O adatom on Mo(321) precovered with 6.3 Br atoms per nm², in-plane cell area 1.11 nm² by r2SCAN+rVV10//rev-vdW-DF2 (remark: the same calculation in rev-vdW-DF2 missed its lab check on clean surfaces) => formation energy w.r.t. H2O(g) + H2(g) -1.51 eV, change in adsorbate binding energy from the clean surface (positive = weakened, negative = strengthened) 0.43 eV
RuSi [Pm-3m], vacancy-B pair (Vac_Ru–B_i) by RPBE + defect scattering theory (remark: not checked against measurements) => dρ_0/dc (c → 0) 11.9 μΩ cm per at.%
the reaction HCHO* → CH2* + O* on Ir(111) precovered with 1.9 (EtCp) per nm², 1.61 nm² cell by harmonic transition-state theory on r2SCAN+rVV10//rev-vdW-DF2 (remark: the same calculation in rev-vdW-DF2 missed its lab check on clean surfaces' barriers; an adsorbed state may be short-lived) => log10 k_b (s⁻¹ per site, unit coverages) at 300 °C 2.5
substrate-free Hf0.5Zr0.5O2 film 8 cation layers thick, cut parallel to the (110) plane of the tetragonal P42/nmc crystal, 2 H2O adsorbed on each side of the slab per 26 Å² cell, Hf and Zr on alternating planes, indexed to a 3.6 × 3.6 × 5.2 Å bulk cell by LDA on r2SCAN+rVV10 geometries (remark: the same calculation in r2SCAN+rVV10 missed its lab check; the bare film is only metastable; it may have no barrier to the lower form; only metastable) => average adsorption energy E_ads per H2O molecule, referenced to the clean slab (negative if favourable) -2.238 eV
Si0.5Ge0.5(100)-(2×1):H (one H per dimer atom), etch step (*Ge)(*Si)Ge(OH)2 + H2O(g) + H2O(g) → (*Si)Ge(OH)3 + *GeH + H2O(g) (H2O breaking the Ge-Ge back bond, with a second H2O as the proton's relay; once the site has reacted with 1 H2O), at the Ge coordinated before reaction to two O (1.79, 1.80 Å), one Si (2.40 Å) and one Ge (2.44 Å), the 2.44 Å bond breaking, 1.22 nm² cell by r2SCAN+rVV10 (remark: its k-points omit Γ, so the gap may be too wide; one random arrangement of the alloy) => slab valence band maximum (VBM) including surface states, relative to vacuum, before reaction -5.06 eV, lowest unoccupied orbital energy of the initial slab on the absolute vacuum scale -3.37 eV, highest occupied orbital energy ε_HOMO of the slab relative to E_vac (post-step, any volatile product removed) -5.04 eV
sapphire (Al2O3), H-Ca pair (H_i–Ca_Al), charge +2, spin 1, about C1 symmetry, nucleus: O with 4 Al at 1.88 to 2.12 Å and 1 O at 2.14 Å, 7.11 Å from the atom with the most spin by DFT-HSE06 => isotropic ¹⁷O hyperfine constant A_iso -28.2 MHz, uniaxial hyperfine constant b of the oxygen-17 nucleus (A∥ = a + 2b) -38.1 MHz, ¹⁷O C_Q -8.07 MHz, asymmetry parameter η 0.40, net unpaired spin inside the atomic Voronoi polyhedron 0.462 electrons, site-projected net spin of s character (PAW sphere) 0.010 electrons
bare Ni(111), reaction TiCl4 → TiCl3* + Cl* (dissociative adsorption), 0.83 nm² cell by transition-state theory on rev-vdW-DF2//r2SCAN+rVV10 (remark: r2SCAN+rVV10 missed its lab check on barriers) => log10 of the rate constant in s⁻¹ from the adsorbed state at 100 °C 10.7, log10 of the rate constant in s⁻¹ from the adsorbed state at 200 °C 11.2, log10 of the rate constant in s⁻¹ from the adsorbed state at 300 °C 11.6, log10 of the rate constant in s⁻¹ from the adsorbed state at 400 °C 11.8
Pt(MeCp)Me3 adsorbed on θ-TaN(0001), with a full layer of NH in the places of the next N, intact molecule, surface coverage 1.12 nm^-2 by r2SCAN+rVV10 (remark: not checked against measurements; an idealized termination) => ΔE_ads (negative means binding) -0.75 eV